Calculated properties

Calculations on a freestanding sheet of ordered In0.5Ga0.5S [No. 160] (2-layer stack) with PBE+D3(BJ) yield an electron effective mass of 0.21 m₀.
Calculations on the (11-20) ZnSnAs2 surface [No. 156] (slab thickness = 4.2 Å) with PET-MAD-S 1.6 (machine-learned potential) yield a surface formation energy of 0.50 J m⁻².
With PBE, we obtain for the (11-20) Li2CdZnP2 surface [No. 160] (slab thickness = 4.2 Å) a surface formation energy of 0.48 J m⁻².
With PBE, we obtain for the (100) BaLaGaO4 surface [No. 107] (slab thickness = 6.0 Å) a CBM depth below vacuum of 2.73 eV.